Computed values

Crystal & Symmetry & Case & Method & Result \\
\hline
Cu5In & C2/m & +1.5% biaxial strain in the (001) plane & PET-OMat-S (machine-learned potential) & E(ε) − E(0) 3.424 meV atom⁻¹; average of the two in-plane principal stresses (tension taken as positive) 2.592 GPa \\
B₃N₂P & I4̄m2, #119 & ε_[100] = +1.5%, uniaxial & GGA-PBEsol & E(ε) − E(0) 2.882 meV atom⁻¹; σ (uniaxial, tension positive) 8.251 GPa \\
Sr₄Sb₂O & I4mm, #107 & biaxial ε∥ = +2.4%, (001) plane & r²SCAN & E(ε) − E(0) 9.580 meV atom⁻¹; average of the two in-plane principal stresses (tension taken as positive) 2.048 GPa \\
BaZrO₃ & I4/mcm, #140 & biaxial ε∥ = +3%, (001) plane & GGA-PBEsol & E(ε) − E(0) 23.98 meV atom⁻¹; average of the two in-plane principal stresses (tension taken as positive) 8.601 GPa \\
FeSi-type RuGe & - & ε_[111] = +2%, uniaxial & BEEF-vdW & E(ε) − E(0) 4.589 meV atom⁻¹; σ (uniaxial, tension positive) 5.074 GPa \\
SrCaRh4Sn4 & Cmmm & -1.5% uniaxial strain along [001] & PET-OMAD-S (machine-learned potential) & E(ε) − E(0) 1.635 meV atom⁻¹; σ (uniaxial, tension positive) -1.641 GPa \\
WO₂Cl₂ & Pmc2₁, #26 & biaxial ε∥ = -2%, (100) plane & r2SCAN+rVV10 & E(ε) − E(0) 10.31 meV atom⁻¹; average of the two in-plane principal stresses (tension taken as positive) -3.844 GPa \\
Ba2Au4ZnGaIn2 & C222 & +2% biaxial strain in the (001) plane & HSE12s & E(ε) − E(0) 1.993 meV atom⁻¹; average of the two in-plane principal stresses (tension taken as positive) 0.778 GPa \\
FeSeS & Pmn2₁, #31 & strained +0.75% in shear between [010] and [001] & PET-OMat-S (machine-learned potential) & E(ε) − E(0) 0.341 meV atom⁻¹; τ 0.926 GPa \\
MgCN₂ & R3̄m, #166 & ε_[0001] = -1%, uniaxial & LDA & E(ε) − E(0) 1.266 meV atom⁻¹; σ (uniaxial, tension positive) -3.672 GPa \\
CsAcSe₂ & P6₃/mmc, #194 & biaxial ε∥ = +1.6%, (112̄0) plane & TPSS & E(ε) − E(0) 3.241 meV atom⁻¹; average of the two in-plane principal stresses (tension taken as positive) 0.841 GPa \\
Ag2ZnSnS4 & Pc & +0.75% biaxial strain in the (001) plane & r²SCAN & E(ε) − E(0) 0.660 meV atom⁻¹; average of the two in-plane principal stresses (tension taken as positive) 0.613 GPa \\